DFT results

compound  symmetry  theory  remark  hole mass (harmonic mean over directions) [m_e]
PN2Cl5  P1  SCAN+rVV10  doubtful  4.923